Relaxed structures from a DFT study of the gas-phase protolysis Ni(tmeda)Cl2 + CH3CH(CH3)OH → Ni(CH3CH(CH3)O)(tmeda)Cl + HCl; tmeda: tetramethylethylenediamine

They can include metastable forms and fragments. Learned potentials proposed many of the starting structures.

A free molecule (9 C, 1 Cl, 23 H, 2 N, 1 Ni and 1 O atoms, triplet), relaxed in ωB97X-D3(BJ):
37
pbc="F F F"
Ni -0.679 0.356 -0.461
C 0.482 3.303 2.053
H 0.14 3.743 3.005
H 1.582 3.255 2.064
H 0.178 3.968 1.228
C -0.098 1.906 1.834
H 0.202 1.281 2.708
C -1.63 1.943 1.804
H -1.983 2.569 0.968
H -2.055 0.932 1.662
H -2.053 2.343 2.74
O 0.433 1.358 0.659
C 0.025 -1.528 1.651
H 0.208 -2.545 2.047
H 0.958 -0.955 1.619
H -0.662 -1 2.326
N -0.576 -1.595 0.308
C -1.878 -2.276 0.376
H -1.762 -3.314 0.738
H -2.348 -2.266 -0.615
H -2.537 -1.726 1.061
C 0.321 -2.283 -0.641
H 0.75 -3.193 -0.183
H -0.287 -2.604 -1.498
C 1.434 -1.357 -1.112
H 2.114 -1.899 -1.796
H 2.028 -1.016 -0.253
N 0.878 -0.158 -1.764
C 0.379 -0.456 -3.116
H 1.204 -0.795 -3.769
H -0.079 0.448 -3.535
H -0.406 -1.22 -3.078
C 1.888 0.91 -1.829
H 1.445 1.789 -2.315
H 2.172 1.194 -0.809
H 2.769 0.581 -2.412
Cl -2.555 0.307 -1.665

A free molecule (9 C, 1 Cl, 23 H, 2 N, 1 Ni and 1 O atoms, singlet), relaxed in ωB97X-D3(BJ):
37
pbc="F F F"
Ni -0.254 0.232 -0.53
C 1.6 3.098 0.087
H 1.836 2.52 -0.819
H 2.245 2.746 0.911
H 1.837 4.157 -0.109
C 0.127 2.911 0.454
H -0.485 3.289 -0.385
C -0.242 3.7 1.711
H 0.36 3.356 2.569
H -1.305 3.551 1.956
H -0.063 4.779 1.573
O -0.163 1.557 0.702
C 1.398 -0.619 1.704
H 1.623 -1.304 2.541
H 1.27 0.409 2.06
H 2.227 -0.638 0.983
N 0.152 -1.023 1.027
C -0.97 -0.92 1.979
H -1.905 -1.242 1.501
H -1.069 0.136 2.261
H -0.783 -1.548 2.869
C 0.28 -2.387 0.483
H 1.302 -2.502 0.095
H 0.144 -3.148 1.274
C -0.727 -2.574 -0.632
H -0.605 -3.558 -1.121
H -1.747 -2.535 -0.227
N -0.593 -1.477 -1.613
C 0.565 -1.697 -2.502
H 1.491 -1.749 -1.915
H 0.443 -2.635 -3.073
H 0.64 -0.842 -3.185
C -1.821 -1.399 -2.427
H -2.007 -2.363 -2.934
H -2.673 -1.158 -1.776
H -1.711 -0.595 -3.161
Cl -0.414 1.472 -2.33

The reactants' complex (9 C, 2 Cl, 24 H, 2 N, 1 Ni and 1 O atoms, triplet), relaxed in ωB97X-D3(BJ):
39
pbc="F F F"
Ni -0.305 -0.301 0.3
C -1.23 -3.166 -0.256
H -1.018 -4.212 -0.544
H -1.865 -2.686 -1.007
H -1.764 -3.162 0.705
N 0.023 -2.407 -0.11
C 0.863 -3.081 0.893
H 0.307 -3.153 1.835
H 1.138 -4.095 0.544
H 1.768 -2.503 1.106
C 0.711 -2.305 -1.41
H -0.031 -1.96 -2.144
H 1.087 -3.294 -1.736
C 1.863 -1.314 -1.328
H 2.598 -1.654 -0.586
H 2.387 -1.257 -2.298
N 1.385 0.025 -0.919
C 0.978 0.815 -2.096
H 1.857 1.04 -2.728
H 0.227 0.266 -2.675
H 0.516 1.75 -1.755
C 2.435 0.75 -0.183
H 3.344 0.858 -0.804
H 2.059 1.746 0.083
H 2.673 0.213 0.743
Cl 0.437 -0.344 2.474
Cl -2.045 -0.132 -1.158
C -2.601 1.986 1.755
H -3.554 2.537 1.751
H -2.188 2.016 2.777
H -2.809 0.94 1.488
C -1.631 2.605 0.759
H -2.032 2.487 -0.257
C -1.334 4.071 1.043
H -0.61 4.469 0.316
H -0.914 4.197 2.056
H -2.255 4.67 0.98
O -0.389 1.863 0.736
H -0.082 1.723 1.65
